{"compound": "MnV(PO4)2F2", "space_group": "P-1", "method": "r2SCAN+U", "K/G": 1.50, "longitudinal sound velocity vL [km/s]": 5.80, "speed of sound (transverse waves) [km/s]": 3.44, "average speed of sound [km/s]": 3.81, "TD [K]": 497, "theoretical minimum κL [W/m-K]": 1.4}
{"compound": "cubic AgIn3", "space_group": "Pm-3m", "method": "DFT (r2SCAN)", "reflectance at 450 nm [%]": 81, "reflectance at 550 nm [%]": 85, "reflectance at 633 nm [%]": 83, "reflectance at 650 nm [%]": 82}